We ran HSE06 on GaN (wurtzite), Ca content 16.7% and Zr content 16.7% of cation sites (σ = 0, single SQS configuration, Ga₃₂Ca₈Zr₈N₄₈) (remark: not checked against measurements) and found that its open-circuit LA velocity along c, v_L^D is 6.63 km s⁻¹. We ran LDA on wurtzite Al0.75Sc0.25N with Hf on 4.17% of the cation sites and C on 4.17% of the anion sites (stress-free, one quasi-random Al34Sc12Hf2C2N46 cell) and found that its open-circuit LA velocity along c, v_L^D is 8.35 km s⁻¹. When wurtzite AlN with 16.7% Nd on the cation sublattice (σ = 0, single SQS configuration, Al₄₀Nd₈N₄₈) is calculated with r²SCAN, the open-circuit LA velocity along c, v_L^D is 8.71 km s⁻¹. When AlN (wurtzite), Zn content 16.7% and Zr content 16.7% of cation sites ((0001) film, -3% biaxial strain, one Al₃₂Zn₈Zr₈N₄₈ SQS) is calculated with GGA-PBEsol (remark: not checked against measurements), the open-circuit LA velocity along c, v_L^D is 8.73 km s⁻¹. We ran GGA-PBEsol on AlN (wurtzite), Mg content 16.7% and Ti content 16.7% of cation sites ((0001) film, +2% biaxial strain, one Al₃₂Mg₈Ti₈N₄₈ SQS) (remark: not checked against measurements) and found that its open-circuit LA velocity along c, v_L^D is 8.42 km s⁻¹. When wurtzite GaN with 41.7% Sc on the cation sublattice ((0001) film, -2% biaxial strain, one Ga₂₈Sc₂₀N₄₈ SQS) is calculated with GGA-PBEsol (remark: not checked against measurements), the open-circuit LA velocity along c, v_L^D is 7.18 km s⁻¹. We ran r2SCAN+rVV10 on GaN (wurtzite), Mg content 16.7% and Zr content 16.7% of cation sites ((0001) film, +2% biaxial strain, one Ga₃₂Mg₈Zr₈N₄₈ SQS) (remark: not checked against measurements) and found that its open-circuit LA velocity along c, v_L^D is 6.85 km s⁻¹. When wurtzite ZnO with 4.17% Be on the cation sublattice (σ = 0, single SQS configuration, Zn₄₆Be₂O₄₈) is calculated with HSE06 (remark: not checked against measurements), the open-circuit LA velocity along c, v_L^D is 6.56 km s⁻¹.